DFT results

single-layer GaInSSe2 with the α-In2Se3 structure, layer sequence Se–Ga–S–In–Se from the bottom (AbBaC-stacked polar form on its own relaxed lattice, the reference polar form having its fourfold metal below) was studied in PBEsol (remark: not checked against measurements), where its energy difference ΔE with respect to the polar phase equals 11.46 meV per 5-atom cell. an α-In2Se3-type monolayer of Al2SSe2 (Se-Al-S-Al-Se from the bottom) (in a form with sixfold metals and the middle anion centred (AbCaB), on the polar form's lattice) was studied in HSE06 on r2SCAN+rVV10 geometries (remark: not checked against measurements), where its energy difference ΔE with respect to the polar phase equals 467.10 meV per 5-atom cell. Within r2SCAN, 1L Ga2Se2Te (α-In2Se3 prototype, bottom→top Se-Ga-Te-Ga-Se) (in a form with both metals fourfold, on its own relaxed lattice) (remark: not checked against measurements; rough, as the gap is nearly or fully closed; the gap closes away from the polar form, so it's sensitive to the k-mesh; the polar form is unstable) is found to have an energy difference ΔE with respect to the polar phase of -106.35 meV per 5-atom cell. single-layer AlInSe2Te with the α-In2Se3 structure, layer sequence Se–Al–Te–In–Se from the bottom (AbBaC-stacked polar form on its own relaxed lattice, the reference polar form having its fourfold metal below) was studied in r2SCAN+rVV10 (remark: not checked against measurements), where its energy difference ΔE with respect to the polar phase equals -17.55 meV per 5-atom cell. Within r2SCAN+rVV10, an α-In2Se3-type monolayer of Al2SeTe2 (Se-Al-Te-Al-Te from the bottom) (relative to the polar form with its fourfold metal at the bottom, AbCaB form (both metals sixfold, middle anion centred), own relaxed lattice) (remark: not checked against measurements) is found to have an energy difference ΔE with respect to the polar phase of 183.99 meV per 5-atom cell. Within LDA, an α-In2Se3-type monolayer of Ga2SeTe2 (Se-Ga-Te-Ga-Te from the bottom) (ref. polar phase with the 4-coordinated metal on the bottom, AbCaB stacking with both metals 6-coordinated and the central anion centred, polar-phase lattice constant) (remark: not checked against measurements; rough, as the gap is nearly or fully closed; the gap closes away from the polar form, so it's sensitive to the k-mesh) is found to have an energy difference ΔE with respect to the polar phase of 105.48 meV per 5-atom cell. an α-In2Se3-type monolayer of AlInSSe2 (Se-Al-S-In-Se from the bottom) (the polar form is the one with its fourfold metal below, in a form that is polar, but stacked as AbBaC, on its own relaxed lattice) was studied in r2SCAN+rVV10 (remark: not checked against measurements), where its energy difference ΔE with respect to the polar phase equals 2.16 meV per 5-atom cell.